{"formula": "GaAl3N4", "sg": "P3m1", "case": "+1.6% uniaxial strain along [0001], other dimensions held", "xc": "DFT (PBEsol)", "avg. NN distance rNN [Å]": 1.911, "shortest Ga–neighbor distance in the first coordination shell [Å]": 1.933, "largest Ga–ligand distance in the first coordination shell [Å]": 1.981}
{"formula": "GeSi3C4", "sg": "P3m1", "case": "on the lattice of SnSi3C4", "xc": "DFT (PBE)", "avg. NN distance rNN [Å]": 1.960, "mean Ge-site bond distance (CN = 4) [Å]": 2.018}
{"formula": "AsGaIn3N3", "sg": "Amm2, No. 38", "case": "strained +4.5% in shear between [001] and [100]", "xc": "DFT (PBEsol)", "avg. NN distance rNN [Å]": 2.119, "shortest In–neighbor distance in the first coordination shell [Å]": 2.183, "largest In–ligand distance in the first coordination shell [Å]": 2.293}
{"formula": "GeHfO8Si2", "sg": "Imm2, No. 44", "case": "+2% biaxial strain parallel to (001), zero out-of-plane strain", "xc": "DFT (PBEsol)", "avg. NN distance rNN [Å]": 1.826, "shortest Si–neighbor distance in the first coordination shell [Å]": 1.763, "largest Si–ligand distance in the first coordination shell [Å]": 2.061}
{"formula": "Al2BiO6Y", "sg": "P-3m1, No. 164", "case": "using the LaBiAl2O6 cell parameters", "xc": "r2SCAN meta-GGA", "avg. NN distance rNN [Å]": 1.974, "mean Y-site bond distance (CN = 6) [Å]": 2.317}
{"formula": "AuInO3", "sg": "C2/c, No. 15", "case": "-3% biaxial strain parallel to (010), zero out-of-plane strain", "xc": "DFT (PBE)", "remark": "doubtful", "avg. NN distance rNN [Å]": 2.044}
{"formula": "O5SnW", "sg": "Pmn21, No. 31", "case": "ε = +3% along [100], all other strain components zero", "xc": "DFT (PBE)", "avg. NN distance rNN [Å]": 1.910, "shortest Sn–neighbor distance in the first coordination shell [Å]": 1.959, "largest Sn–ligand distance in the first coordination shell [Å]": 2.183}
{"formula": "Bi2Ga5Sb3", "sg": "R3m, No. 160", "case": "using the In5Sb3Bi2 cell parameters", "xc": "DFT (PBE)", "avg. NN distance rNN [Å]": 2.884, "mean Ga-site bond distance (CN = 4) [Å]": 2.912}
{"formula": "Al2Ga3InN6", "sg": "Cm, No. 8", "case": "+2% biaxial strain parallel to (001), zero out-of-plane strain", "xc": "r2SCAN meta-GGA", "avg. NN distance rNN [Å]": 1.950, "shortest Ga–neighbor distance in the first coordination shell [Å]": 1.928, "largest Ga–ligand distance in the first coordination shell [Å]": 2.032}
{"formula": "Se8W3Zr", "sg": "Pmm2, No. 25", "case": "ε = +1% along [001], all other strain components zero", "xc": "PBE+D3(BJ)", "avg. NN distance rNN [Å]": 2.558, "shortest Se–neighbor distance in the first coordination shell [Å]": 2.546, "largest Se–ligand distance in the first coordination shell [Å]": 2.691}
{"formula": "LiErSe2", "sg": "R-3m", "case": "+2.4% biaxial strain in the (0001) plane, other dimensions held", "xc": "DFT (PBE)", "avg. NN distance rNN [Å]": 2.892, "shortest Er–neighbor distance in the first coordination shell [Å]": 2.888, "largest Er–ligand distance in the first coordination shell [Å]": 2.888}
{"formula": "AlAsNP", "sg": "P3m1", "case": "on the lattice of AlSbNP", "xc": "rev-vdW-DF2", "avg. NN distance rNN [Å]": 2.139, "mean As-site bond distance (CN = 3) [Å]": 2.355}
{"formula": "CaCu5", "sg": "P6/mmm, No. 191", "case": "using the CaZn5 cell parameters", "xc": "DFT (PBEsol)", "avg. NN distance rNN [Å]": 2.658, "average distance from the Cu site to its first coordination shell [Å]": 2.602}
{"formula": "SC16 AsGa", "sg": "Pa-3, No. 205", "xc": "DFT (PBE)", "avg. NN distance rNN [Å]": 2.462, "a [Å]": 7.070, "mean Ga-site bond distance (CN = 4) [Å]": 2.529}
{"formula": "MoSeTe", "sg": "P3m1, No. 156", "case": "strained +3% in shear between [11-20] and [0001]", "xc": "rev-vdW-DF2", "avg. NN distance rNN [Å]": 2.608, "shortest Te–neighbor distance in the first coordination shell [Å]": 2.716, "largest Te–ligand distance in the first coordination shell [Å]": 2.724}
{"formula": "Al4Ni15Ti", "sg": "P4/mmm, No. 123", "case": "+1.5% biaxial strain parallel to (110), zero out-of-plane strain", "xc": "DFT (PBEsol)", "avg. NN distance rNN [Å]": 2.497, "shortest Al–neighbor distance in the first coordination shell [Å]": 2.497, "largest Al–ligand distance in the first coordination shell [Å]": 2.535}
{"formula": "Ag3Cu2PdSn2", "sg": "Pm, No. 6", "case": "+1% biaxial strain parallel to (100), zero out-of-plane strain", "xc": "DFT (PBEsol)", "avg. NN distance rNN [Å]": 2.760, "shortest Pd–neighbor distance in the first coordination shell [Å]": 2.705, "largest Pd–ligand distance in the first coordination shell [Å]": 3.063}
{"formula": "Y3Ti3Al2C2", "sg": "P4mm", "case": "+4.5% biaxial strain in the (100) plane, other dimensions held", "xc": "DFT (PBE)", "avg. NN distance rNN [Å]": 2.403, "shortest Y–neighbor distance in the first coordination shell [Å]": 2.289, "largest Y–ligand distance in the first coordination shell [Å]": 2.376}
{"formula": "GeSe", "case": "ultrathin sheet, in-plane εxx = εyy = -1.5%", "xc": "DFT (PBEsol)", "avg. NN distance rNN [Å]": 2.511, "height difference Δz between the highest and lowest atoms [Å]": 2.683, "shortest Se–neighbor distance in the first coordination shell [Å]": 2.511, "largest Se–ligand distance in the first coordination shell [Å]": 2.664}
{"formula": "MnS5Zn4", "sg": "P3m1, No. 156", "case": "-2.4% biaxial strain parallel to (11-20), zero out-of-plane strain", "xc": "DFT (PBE)", "avg. NN distance rNN [Å]": 2.325, "shortest Mn–neighbor distance in the first coordination shell [Å]": 2.360, "largest Mn–ligand distance in the first coordination shell [Å]": 2.371}
{"formula": "Ga3As2Sb", "sg": "I-4m2", "case": "on the lattice of In3As2Sb", "xc": "DFT (PBEsol)", "avg. NN distance rNN [Å]": 2.683, "mean Ga-site bond distance (CN = 4) [Å]": 2.702}
{"formula": "F2GaH", "sg": "P4/mmm, No. 123", "case": "using the ScHF2 cell parameters", "xc": "DFT (PBE)", "avg. NN distance rNN [Å]": 1.992, "mean Ga-site bond distance (CN = 6) [Å]": 2.003}
{"formula": "Ge2PbSi", "sg": "P-4m2, No. 115", "case": "ε = +1% along [110], all other strain components zero", "xc": "DFT (PBEsol)", "avg. NN distance rNN [Å]": 2.517, "shortest Ge–neighbor distance in the first coordination shell [Å]": 2.460, "largest Ge–ligand distance in the first coordination shell [Å]": 2.689}
{"formula": "Al2InN4Y", "sg": "P4/mmm, No. 123", "case": "using the ScInAl2N4 cell parameters", "xc": "DFT (PBEsol)", "avg. NN distance rNN [Å]": 2.140, "mean Y-site bond distance (CN = 6) [Å]": 2.195}
{"formula": "LaO6Ti2Y", "sg": "P4/mmm, No. 123", "case": "using the LaYAl2O6 cell parameters", "xc": "DFT (PBEsol)", "avg. NN distance rNN [Å]": 2.008, "mean Ti-site bond distance (CN = 6) [Å]": 1.863}
{"formula": "BaFeO3", "sg": "Pm-3m, No. 221", "case": "strained +1.5% in shear between [001] and [110]", "xc": "DFT-LDA", "avg. NN distance rNN [Å]": 2.090, "shortest Fe–neighbor distance in the first coordination shell [Å]": 1.933, "largest Fe–ligand distance in the first coordination shell [Å]": 1.933}
{"formula": "Br4CdFe", "case": "ultrathin sheet, using the MnFeBr4 cell parameters", "xc": "DFT (PBEsol)", "avg. NN distance rNN [Å]": 2.605, "height difference Δz between the highest and lowest atoms [Å]": 3.176, "mean Cd-site bond distance (CN = 6) [Å]": 2.721}
{"formula": "CrAsBr", "sg": "P-6m2", "case": "on the lattice of MoAsBr", "xc": "rev-vdW-DF2", "avg. NN distance rNN [Å]": 2.504, "mean Cr-site bond distance (CN = 6) [Å]": 2.504}
{"formula": "AuIn4Sb5", "sg": "Cm, No. 8", "case": "using the In4GaSb5 cell parameters", "xc": "DFT (PBE)", "avg. NN distance rNN [Å]": 2.801, "mean Au-site bond distance (CN = 4) [Å]": 2.695}
{"formula": "Ga2AsSb", "sg": "P3m1", "case": "on the lattice of Al2AsSb", "xc": "DFT (PBE)", "avg. NN distance rNN [Å]": 2.546, "mean Ga-site bond distance (CN = 4) [Å]": 2.591}
{"formula": "BrMg2P", "sg": "P3m1, No. 156", "case": "-3.6% biaxial strain parallel to (0001), zero out-of-plane strain", "xc": "DFT (PBE)", "avg. NN distance rNN [Å]": 2.530, "shortest P–neighbor distance in the first coordination shell [Å]": 2.477, "largest P–ligand distance in the first coordination shell [Å]": 2.572}
{"formula": "ordered LiTa0.5Nb0.5O3", "sg": "R3, No. 146", "case": "-2.25% biaxial strain parallel to (11-20), zero out-of-plane strain", "xc": "DFT (PBEsol)", "avg. NN distance rNN [Å]": 1.912, "shortest Nb–neighbor distance in the first coordination shell [Å]": 1.887, "largest Nb–ligand distance in the first coordination shell [Å]": 2.074}